DFT results

Ag3 Co6 Ru1 (P3m1, #156) by GGA-PBEsol => unit-cell parameter a 2.630 Å, lattice parameter c 21.18 Å, ρ 10.19 g/cm3, average nearest-neighbour interatomic distance 2.481 Å, distance from cobalt to the closest atom in its first coordination shell 2.367 Å, longest Co bond length in the first coordination shell 2.741 Å
Cr2 Ta3 (I4/mmm, #139), (001)-plane biaxial strain: +3.6% by r²SCAN => unit-cell parameter a 3.226 Å, lattice parameter c 15.35 Å, ρ 13.45 g/cm3, average nearest-neighbour interatomic distance 2.701 Å, distance from tantalum to the closest atom in its first coordination shell 2.691 Å, longest Ta bond length in the first coordination shell 3.226 Å